DFT (r2SCAN) run on GaSb [F-43m], in compression along [100], other stresses relaxed finished: smallest gallium–antimony separation at maximum stress between atoms that were neighbours at zero strain = 2.65 Å, longest Ga-Sb distance at maximum stress among pairs that are neighbours in the undeformed lattice = 2.65 Å